DFT results

crystal, symmetry, system, functional, surface energy [J/m²]
tetragonal Ag3Au4Pd, I4/mmm, "(100) slab, thickness t = 10.1 Å", PET-OMat-S (machine-learned potential), 0.93
K2CaSn2S4, C2/m, "(100) surface, 13.0 Å film", DFT (PBEsol), 0.29
tetragonal Sn2Ir2Ca, P4/nmm, "(110) slab, thickness t = 8.7 Å", DFT (PBEsol), 1.11
orthorhombic TiSbTe, Immm, "(100) slab, thickness t = 11.1 Å", r2SCAN meta-GGA, 0.99